Calculated properties

Task: estimate the r²SCAN result for Br6CdRbSc (P312, trigonal) (remark: doubtful).
Answer: orientationally averaged effective hole mass (harmonic average) 3.799 mₑ

Q: What does r²SCAN give for ScSb3S6 (R-3)?
A: The orientationally averaged effective hole mass (harmonic average) is 0.992 mₑ and the Γ-point frequency of the computational cell's topmost phonon branch is 381.0 cm⁻¹.

Task: estimate the HSE06 result for BaCaSeS (P1).
Answer: orientationally averaged effective hole mass (harmonic average) 0.521 mₑ and BaCaS2–BaCaSe2 mixing energy (R-3m endmembers as reference) 7.313 meV atom⁻¹

Q: What does GGA-PBEsol give for K2LiScBr6 (I4/m) (remark: doubtful)?
A: The orientationally averaged effective hole mass (harmonic average) is 1.588 mₑ.

Task: estimate the TM result for Ba2ZnH6 (P-3m1).
Answer: orientationally averaged effective hole mass (harmonic average) 0.582 mₑ

Q: What does r2SCAN+SOC give for BeCd2SeTe3Zn (Amm2, orthorhombic)?
A: The orientationally averaged effective hole mass (harmonic average) is 0.219 mₑ and the Be2Cd2SeTe3–Zn2Cd2SeTe3 mixing energy (Amm2 endmembers as reference) is -8.412 meV atom⁻¹.

Task: estimate the r²SCAN result for CsSSnTe2 (P1, triclinic) (remark: doubtful).
Answer: orientationally averaged effective hole mass (harmonic average) 1.032 mₑ

Q: What does LAK give for ordered Hf0.5Zr0.5RhP (R3m, rhombohedral)?
A: The orientationally averaged effective hole mass (harmonic average) is 0.315 mₑ.

Task: estimate the OFR2 result for BrHNa2O (P2_1/m, monoclinic) (remark: doubtful).
Answer: orientationally averaged effective hole mass (harmonic average) 1.088 mₑ

Q: What does r²SCAN give for Mg2NbO6Sc (C2/m, monoclinic)?
A: The orientationally averaged effective hole mass (harmonic average) is 1.174 mₑ.

Task: estimate the r2SCAN+rVV10 result for PbSc2S4 (R-3m).
Answer: orientationally averaged effective hole mass (harmonic average) 1.014 mₑ

Q: What does LAK give for Mg4N6PSb (Cm, monoclinic)?
A: The orientationally averaged effective hole mass (harmonic average) is 1.464 mₑ.